hybrid DFT (HSE06) predicts that Cd2AsI (I-42d) (at 3 GPa) has a theoretical band gap E_g of 1.6 eV. DFT (PBEsol) gives CaLaNb2O6 (R32) a theoretical band gap E_g of 0.0 eV. DSH gives InAlPAs (P3m1) ([1-100] axis strained uniaxially by -4.5%) a theoretical band gap E_g of 1.8 eV. GW (G0W0 from r2SCAN) predicts that Zn3Pb3Se5Te (P3m1) (in the Zn3Hg3Se5Te lattice) has a theoretical band gap E_g of 0.9 eV. hybrid DFT (HSE06) predicts that SnGe2Se6 (C2/m) (on the lattice of SnPt2Se6) has a theoretical band gap E_g of 0.0 eV. DD-PBE0 gives ScAgF4 (P4/mmm) a theoretical band gap E_g of 6.6 eV. HSE03 predicts that CaNi4S8 (R-3m) has a theoretical band gap E_g of 0.0 eV. HISS predicts that ScGeIO6 (P312) (in the ScPbIO6 lattice) has a theoretical band gap E_g of 4.2 eV. DFT (PBEsol) predicts that TiVNb6 (P4/mmm) has a theoretical band gap E_g of 0.0 eV. hybrid DFT (HSE06) predicts that SrCaSnO4 (Pmc21) has a theoretical band gap E_g of 4.4 eV. r2SCAN+SOC gives Nb4Ta3Mo2 (P-3m1) (in the Nb4W3Mo2 lattice) a theoretical band gap E_g of 0.0 eV. PBE0 gives In3GaSe3S (R3m) (+4.5% shear, axes [1-100] and [0001]) a theoretical band gap E_g of 1.9 eV. PBEsol+D3 gives Cu2In (Fd-3m) a theoretical band gap E_g of 0.0 eV. hybrid DFT (HSE06) gives Ca4AsSbO (I4mm) a theoretical band gap E_g of 1.8 eV. hybrid DFT (HSE06) predicts that Al7P2Bi3Sb2 (R3m) has a theoretical band gap E_g of 0.2 eV. hybrid DFT (HSE06) predicts that PbB2SnO6 (R-3) ([0001] axis strained uniaxially by +1%) has a theoretical band gap E_g of 4.9 eV.